DFT results

- Co [Fm-3m], kink in the A step (close-packed, with a square microfacet) on the (111) surface, unreconstructed, from the vicinal (659) surface with kinks 8.6 Å apart and terraces 8.1 Å wide, for the Co atom with 6 neighbours within 2.94 Å: DFT (PBEsol) outward relaxation perpendicular to the vicinal surface relative to the bulk-terminated position -0.13 Å, mean bond strain with respect to the bulk crystal -2.9 %, occupied d-band center relative to the Fermi level -2.04 eV, on-site magnetic moment m 1.88 μ_B